Calculated properties

According to r2SCAN+rVV10, bcc Cr(100) on a hexagonal LiO(101̄0) substrate has a smallest cross-interface atomic separation of 1.70 Å and an interfacial dipole energy of 0.80 eV.